Simulation summary

1. the reaction CH3CH2CHC* → CH3CHCHC* + H* on Si-terminated C49-TiSi2(021) (axes a < c < b): harmonic transition-state theory on rev-vdW-DF2 (remark: this method missed its lab check on barriers) log10 of the forward rate constant in s⁻¹ (200 °C) 5.3, log10 of the forward rate constant in s⁻¹ (300 °C) 6.7, log10 of the forward rate constant in s⁻¹ (400 °C) 7.7, log10 of the backward rate constant in s⁻¹ (300 °C, per site at unit coverages) 4.4
2. O vacancy occupied by a single H atom in a-InGaZnO<sub>4</sub>, defect charge -1, H bridging two Zn at 1.64 and 1.77 Å, H to nearest O 2.57 Å: DFT-r2SCAN (remark: a learned potential made the glass; this method's wavenumbers just missed their lab check) highest harmonic wavenumber of H 1595 cm-1, Bader charge of H -0.45 e
3. clean Cu(111), N atom (bonded to H, C and N) of intact adsorbed 1,2,4-triazole, adsorbed at an areal density of 1.14/nm²: r²SCAN on r²SCAN+rVV10 geometries Bader charge of N (ground state) -0.89 e, Bader charge of N (with the core hole, counting its charge) -0.98 e, adsorbate's gain of Bader electrons with the core hole (which overstates the charge transfer) 0.69
4. Si(100)-(2×1) with H-Si-Si-H surface dimers (one H per dimer atom), reaction Si-H* + HfCl4 → Si-Cl* + HfHCl3, simulation cell cross-section 1.18 nm²: HSE06-D3(BJ)//r²SCAN+rVV10 (remark: r2SCAN+rVV10 missed its lab check on barriers) activation barrier (from the adsorbed state) 1.15 eV, transition-state energy (relative to the separated reactants) 0.46 eV
5. MoOF3 adsorbed on Mo(321): rev-vdW-DF2 zero-point energy change on adsorption 0.02 eV, net Bader charge on the adsorbate -2.03 e, work function change on adsorption (one adsorbate per 1.11 nm²) 0.26 eV, highest harmonic wavenumber of the adsorbate 500 cm-1
6. clean Si<sub>0.5</sub>Ge<sub>0.5</sub>(100)-p(2×2) with buckled dimers, reaction Si2H6 → SiH3* + SiH3*, 1.22 nm² supercell, gas pressure 10 Pa: transition-state theory on r²SCAN+rVV10 (remark: this method missed its lab check on sticking probabilities; a lower path may exist; one random arrangement of the alloy; with estimated vibrations) log10 of the prefactor of the reaction from the adsorbed state in s⁻¹ (250 °C) 11.3, log10 of the rate constant of the reaction from the adsorbed state in s⁻¹ (250 °C) 5.0
7. clean W(110), N atom (in C5H15N2Si; bonded to 2 C and Si, and to W of the surface) of reacted SiMe2(NMe2)2 (split into C5H15N2Si (on W) and CH3 (on W)), adsorbed at an areal density of 0.88/nm²: r²SCAN ΔSCF on r²SCAN+rVV10 geometries (remark: its lab check passed, but had no case like this; other products may be lower) core-level N 1s binding energy (from the Fermi level, calibrated to one measured line) 398.97 eV
8. amorphous Si3N4 with 4.3 NH2 and 4.3 NH per nm², reaction NH2* + imidazole → N2C3H3* + NH3, 1.16 nm² cell: ωB97M-V//r²SCAN+rVV10 (remark: not checked against measurements; its edge-sharing tetrahedra may be unusually reactive; one patch of a glass that a learned potential made; other bonds change too; the slab has a lower form) reaction energy (from the separated reactants to the adsorbed products) -0.66 eV, reaction energy (from the separated reactants to the separated products) -0.47 eV, desorption energy of the gaseous product 0.19 eV